Computed values

beta-Ga2O3 [C2/m], N on O's site, threefold (two tetrahedral Ga neighbors) O site, charge +1, N relaxed off the site, no free-carrier scattering, 1e20 defects/cm³, averaged over directions by HSE06 (partly with r²SCAN force constants) + T-matrix and Boltzmann transport (remark: the same calculation in r2SCAN missed its lab check on dopants that give free carriers; the defect's scattering is probably a little low) → 300 K lattice thermal conductivity with phonon MFPs boundary-limited to 20 nm 5.10 W/m-K, 300 K lattice thermal conductivity with phonon MFPs boundary-limited to 100 nm 8.06 W/m-K, 300 K lattice thermal conductivity with phonon MFPs boundary-limited to 1000 nm 12.2 W/m-K
a-SiO<sub>2</sub> with a surface OH coverage of 4.1 per nm², (cyclopentadienyl)tris(dimethylamido)hafnium adsorbed on a full inhibitor layer of HCOOH (bound by HCOOH + OH* → CHO2* + H2O; 4.1 per nm²), less one molecule per cell,, 1.45 nm² supercell by optB88-vdW//r²SCAN+rVV10 (remark: not checked against measurements; one patch of a glass that a learned potential made; the slab has a lower form) → molecular ΔE<sub>ads</sub> (negative for binding) -1.29 eV
Si-substituted wurtzite Al<sub>0.75</sub>Sc<sub>0.25</sub>N (cation-site fraction 6.25%) with compensating cation vacancies (cation-site fraction 2.08%), (0001) film, ε<sub>xx</sub> = ε<sub>yy</sub> = -2%, single SQS cell (Al<sub>32</sub>Sc<sub>12</sub>Si<sub>3</sub>N<sub>48</sub>) by r2SCAN (remark: the same calculation in r2SCAN+rVV10 missed its lab check) → basal-plane high-frequency permittivity ε<sub>∞</sub>,11, 3 ∥ c 4.76, high-frequency dielectric constant parallel to the c axis 4.98
surface reaction N(CH<sub>3</sub>)<sub>2</sub>_ads → CH<sub>3</sub>NCH<sub>2</sub>_ads + H_ads on TiN(100), N/Ti termination by harmonic transition-state theory on optB88-vdW//rev-vdW-DF2 (remark: the same calculation in rev-vdW-DF2 missed its lab check on barriers; the saddle has no imaginary mode on a rigid slab) → log10 of the forward rate constant in s⁻¹ at 200 °C 3.1, log10 of the forward rate constant in s⁻¹ at 300 °C 4.7, log10 of the forward rate constant in s⁻¹ at 400 °C 5.8, log10 of the reverse rate constant in s⁻¹ at 300 °C, per site at unit coverages 12.4
Ru(10-15) surface step *Ru(acac)2 + *O → *Ru(CH<sub>3</sub>C(O)CHC(CH<sub>2</sub>)O)(acac) + *OH, acac: acetylacetonate by rev-vdW-DF2 (remark: this method puts whole depositions too far uphill) → reaction energy at infinite separation of the adsorbed species -0.31 eV
amorphous InGaZnO4 (cooled at 3 K/ps), O atom (bonded to 1 In and 2 Ga; 2.87 Å from the defect) at an O vacancy holding one H (charge +1; as H on metal; the missing O was bonded to 1 In, 1 Ga and 1 Zn; nearest metals In at 1.7 Å, Ga at 2.1 Å, Zn at 2.2 Å, Zn at 2.8 Å and Ga at 3.0 Å) by r2SCAN (remark: such values missed their lab check; a learned potential made the glass) → ¹⁷O quadrupole coupling C_Q (eQV_zz/h) 3.69 MHz, asymmetry η<sub>Q</sub> of the quadrupole coupling tensor 0.41
splitting of chemisorbed TiBr<sub>4</sub> into adsorbed TiBr<sub>3</sub> and a bromine adatom on Si-terminated C54-type TiSi<sub>2</sub>(111) by optB88-vdW//rev-vdW-DF2 (remark: this method puts whole depositions too far uphill) → reaction energy at infinite separation of the adsorbed species -0.14 eV
elementary step CH<sub>2</sub>CHCHC* + * → CHCHCHC* + H* on Rh(211) by rev-vdW-DF2 (remark: not checked against measurements) → reaction energy at infinite separation of the adsorbed species -0.03 eV
an isolated pair of neutral Zn and Xe atoms, lowest electronic state found, head-on collision, by centre-of-mass energy by scalar-relativistic PBE0 (remark: not checked against measurements) → distance of closest approach at 1000 eV 0.648 angstrom, distance of closest approach at 3000 eV 0.4617 angstrom
interstitial metal atom, Ir, in organosilicate low-k dielectric (SiCOH) with [CH3]/[Si] = 2/3, charge state +2, E<sub>F</sub> at midgap, averaged over the lowest-energy site of each cell by HSE06 on r²SCAN geometries (remark: not checked against measurements; the glass is a bond-switching model) → insertion energy relative to an isolated Ir atom 0.86 eV
gaseous 1,2,4,5-C6H2F4, name: 1,2,4,5-tetrafluorobenzene by PBE0-D3(BJ)//ωB97X-D3(BJ) → VIE 9.42 eV, IE_ad 9.05 eV
aqueous cleavage of the Si-O bond of Si(OH)2-O in the ring Si(OH)2O(Si(OH)2O) (a cluster model of strained SiO2) by HF2⁻, 3 additional explicit water molecules, 1 M etchant, associative mechanism by ωB97M-V/C-PCM//B3LYP-D4 (remark: this method missed its lab check) → activation free energy at 25 °C (largest rise from the reactants or any earlier minimum) 16.9 kJ mol⁻¹, decadic logarithm of the Eyring–Polanyi rate per bond in s⁻¹ at 25 °C with etchant at 1 mol dm⁻³ 9.8
the gas-phase dissociative ionization e⁻ + InMe(iPr) → In(iPr) + CH3⁺ + 2 e⁻ by CCSD(T)//ωB97X-D3(BJ) (remark: not checked against measurements) → 0 K thermochemical threshold energy 10.91 eV
amorphous-phase Al<sub>2</sub>O<sub>3</sub>, θ(F) = 7.2 nm⁻², reaction Al* + 3 F* + HCOOH(g) → Al vacancy + AlF2(HCOO)(g) + HF(g) at a top Al atom (originally bonded to 2 O and 2 F), 1.11 nm² surface cell by rev-vdW-DF2//r²SCAN+rVV10 (remark: r2SCAN+rVV10 missed its lab check on which materials etch; one patch of a glass that a learned potential made; the surface is metastable, as it has a lower form) → overall reaction energy, normalized per atom removed 2.50 eV
substrate-free ZrO<sub>2</sub> film with a thickness of 4 cation layers, cut parallel to the (101) plane of the polar Pca21 crystal, polarization along the c axis, (1×2) surface cell, 1 O²⁻ added to the positive side and 1 removed from the negative side per 74 Å² by one-shot HSE06 on r²SCAN+rVV10 orbitals and geometries (remark: not checked against measurements; it may have no barrier to the lower form; only metastable) → surface energy σ (mean of both faces) 1.59 J m-2, E<sub>rel</sub> (reference: bulk monoclinic P21/c) 979.9 meV per cation, ΔE per added surface charge pair vs. the bare slab (ΔE < 0 is favorable) -0.321 eV, ionisation energy change ΔIE from the bare film (bulk band-edge reference, two-face average) 0.53 eV
ZrO<sub>2</sub>:Fe (Pca2₁, 12.5% cation-site substitution, 3.12% of O sites vacant for charge balance), mechanically free, single Zr<sub>28</sub>Fe<sub>4</sub>O<sub>62</sub> SQS, monodomain, long axis as 1, polarization as 3, sign of P taken from the fluorite reference by r2SCAN (remark: not checked against measurements; the polar phase is strongly distorted) → piezoelectric tensor component d<sub>33</sub> -1.8 pm/V, piezoelectric tensor component d<sub>31</sub> -3.1 pm/V, piezoelectric tensor component d<sub>32</sub> -3.8 pm/V, piezoelectric tensor component d<sub>15</sub> -2.9 pm/V, piezoelectric tensor component d<sub>24</sub> 10.2 pm/V, thin-film piezoelectric coefficient d33,f along c, substrate-clamped -3.88 pm/V
Lu-doped monoclinic ZrO<sub>2</sub> (P21/c) with Lu on 6.25% of cation sites and charge-compensating vacancies on 1.56% of O sites, film constrained in plane to the (001) net of the polar phase, biaxially strained by 0%, own lowest-energy orientation, alloy modeled by one Zr<sub>30</sub>Lu<sub>2</sub>O<sub>63</sub> SQS by r2SCAN (remark: not checked against measurements) → average clamped static dielectric constant 19.8, zero-frequency out-of-plane permittivity, strain-clamped, with the long axis along the film normal and an in-plane twofold axis 16.7, mean optical dielectric constant 4.80, smallest eigenvalue of the static ε<sub>r</sub> tensor at zero strain change 16.4, intermediate principal value of the clamped static dielectric tensor 21.3, largest principal static dielectric constant at fixed strain 21.6
(2×1)-reconstructed Si(100) carrying one H on every dimer atom, etch step (*Ge)(*Si)(*SiH)SiH + HCl(g) → (*Ge)(*SiH)SiHCl + *SiH (HCl breaking the Si-Si back bond; Ge in place of one of the site's Si neighbours), 1.18 nm² surface cell by ωB97M-V//r²SCAN+rVV10 (remark: r2SCAN+rVV10 missed its lab check on barriers; a higher saddle may lie on the way; other bonds change too) → activation energy from the adsorbed state 1.78 eV, transition state energy with respect to the separated reactants 1.59 eV, reverse activation energy 1.90 eV, effective barrier, defined as the largest rise from any state to a later state 1.78 eV
a-HfO<sub>2</sub> with a surface OH coverage of 6.7 per nm², reaction O-H* + SiMe3(NHSiMe3) → O-SiMe3* + SiMe3(NH2) (SiMe3(NHSiMe3) = hexamethyldisilazane), 1.19 nm² periodic slab, gas held at 10 Pa by transition-state theory on optB88-vdW//r²SCAN+rVV10 (remark: r2SCAN+rVV10 missed its lab check on sticking probabilities; a lower path may exist; one patch of a glass that a learned potential made) → Arrhenius activation energy of the reaction from the adsorbed state at 250 °C 0.95 eV, lg(k/s⁻¹) for the reaction starting from the adsorbed state, 250 °C 2.3, log10 of the back-reaction rate constant in s⁻¹ at 250 °C -1.2, log10 of the reaction probability at 250 °C -6.0
wurtzite AlN alloyed with Ca and Ta at 25% and 12.5% of the cation sites, respectively, fully relaxed Al<sub>30</sub>Ca<sub>12</sub>Ta<sub>6</sub>N<sub>48</sub> supercell, one special quasi-random structure by LDA (remark: the same calculation in HSE06 missed its lab check) → computed energy band gap (counting any defect levels) 1.72 eV
amorphous In-Ga-O with In:Ga = 1:1, O atom (bonded to 1 In and 2 Ga; 3.37 Å from the defect) at an O vacancy (charge +2; the missing O was bonded to 1 In and 2 Ga; nearest metals Ga at 2.3 Å, Ga at 2.3 Å, Ga at 2.6 Å, Ga at 2.8 Å and In at 3.1 Å) by HSE06 on r²SCAN geometries (remark: such values missed their lab check; a learned potential made the glass; the sign means little, as η is near 1) → ¹⁷O quadrupole coupling C_Q (eQV_zz/h) 4.06 MHz
a-Ta<sub>2</sub>O<sub>5</sub> with a surface OH coverage of 4.7 per nm², reaction [C4H9O3P]H* + Ru(EtCp)2 → [C4H9O3P]Ru(EtCp)* + EtCpH (Ru(EtCp)2 = bis(ethylcyclopentadienyl)ruthenium) at a full inhibitor layer of butylphosphonic acid (bound by BuPO3H2 + OH* → PC4H10O3* + H2O; 4.7 per nm²), 1.27 nm² periodic slab, gas held at 10 Pa by transition-state theory on optB88-vdW//r²SCAN+rVV10 (remark: not checked against measurements; from a constrained structure, not a true saddle; one patch of a glass that a learned potential made; the final products' energy is unknown; the slab has a lower form; with estimated vibrations) → common logarithm of the net per-site reaction rate in s⁻¹ at 150 °C, competition from other reactions ignored -62.4, common logarithm of the net per-site reaction rate in s⁻¹ at 250 °C, competition from other reactions ignored -50.9, common logarithm of the net per-site reaction rate in s⁻¹ at 350 °C, competition from other reactions ignored -43.1
the reaction MoO2(acac)2(g) + 11 H2O2(g) → Mo(s) + 10 CO(g) + 18 H2O(g), acac: acetylacetonate by RPBE//rev-vdW-DF2 (remark: this method missed its lab check, putting depositions too far uphill) → electronic energy change of the reaction, ΔE -23.49 eV, reaction free energy at 200 °C with each gas at 1 bar -35.95 eV, reaction free energy at 300 °C with each gas at 1 bar -38.34 eV, reaction free energy at 400 °C with each gas at 1 bar -40.68 eV
Al3Y [P63/mmc], interstitial C by r²SCAN + defect scattering theory (remark: not checked against measurements) → Tr(Δρ<sub>0</sub>)/(3c) (c → 0) 29.5 μΩ cm per at.%, residual resistivity increase per at.% of defects along [100], dilute limit 39.1 μΩ cm per at.%, residual resistivity increase per at.% of defects along [001], dilute limit 10.4 μΩ cm per at.%